Calculated properties

B in place of Ga paired with Sc in place of Ga at the 180° domain wall on (21-30) in wurtzite GaN, an IDB* with a kink every 2½ cells, whose step moves those kinks, charge 0, defect at (0.333, 0.667, 0) and (-0.667, -0.333, 0) of the non-polar parent's cell, one defect per 87 Å² of wall by r2SCAN on r2SCAN+rVV10 geometries (remark: not checked against measurements) -> maximum cumulative energy rise as the domain wall passes the defect, easier direction 1.471 eV, overall DW propagation barrier across the defect site (harder direction) 1.471 eV, clean-wall barrier for an equal wall area 1.135 eV
N in place of O at the head-to-tail 90° domain wall on (101) in tetragonal PbTiO3, charge -1, defect at (0.5, 0, 0.5) of the non-polar parent's cell, one defect per 89 Å² of wall by r2SCAN+rVV10 (remark: not checked against measurements; the periodic cell distorts the wall's potential step; uncorrected for its images' field, which can attract the wall; a lower bound) -> maximum cumulative energy rise as the domain wall passes the defect, easier direction 0.097 eV, overall DW propagation barrier across the defect site (harder direction) 0.139 eV
magnesium replacing aluminum paired with a vacancy of nitrogen at the 180-degree domain wall on (11-20) in wurtzite AlN, inversion boundary with armchair geometry, translated as a flat plane, one defect of charge +2 per 107 Å² of boundary, on sites (0.333, 0.667, 0) and (-0.333, 0.333, 0) of the nonpolar prototype cell by PBEsol on r2SCAN+rVV10 geometries (remark: not checked against measurements; uncorrected for its images' field, which can attract the wall) -> maximum cumulative energy rise as the domain wall passes the defect, easier direction 2.196 eV, overall DW propagation barrier across the defect site (harder direction) 2.382 eV